Ba2BiTaO6 (R-3), strained +3.6% in shear between [1-100] and [0001] by DFT-r2SCAN => electron band mass 0.50 mₑ
GaLuO3 (R3m) by DFT-r2SCAN => electron band mass 0.27 mₑ